Simulation summary

We ran PBE0 on Y_Hf–V_O in ferroelectric orthorhombic HfO₂ and found that its pair binding energy for (Y_Hf-V_O)⁺² formed from Y_Hf⁰ + V_O⁺² (> 0 is attractive) is 0.51 eV, its pair binding energy for (Y_Hf-V_O)⁺¹ formed from Y_Hf⁻¹ + V_O⁺² (> 0 is attractive) is 0.74 eV, its pair binding energy for (Y_Hf-V_O)⁰ formed from Y_Hf⁻¹ + V_O⁺¹ (> 0 is attractive) is 0.59 eV, its pair binding energy for (Y_Hf-V_O)⁻¹ formed from Y_Hf⁻¹ + V_O⁰ (> 0 is attractive) is 0.04 eV and its pair binding energy for (Y_Hf-V_O)⁻³ formed from Y_Hf⁻¹ + V_O⁻² (> 0 is attractive) is -0.06 eV. When an O_F center in lithium aluminum fluoride Li₃AlF₆ (Pna2₁, #33) (site 4a at 0.01 0.41 0.66) is calculated with r²SCAN with HSE06 band edges, the luminescence band width at 300 K for capture of an electron by the defect with charge 0 is 0.99 eV.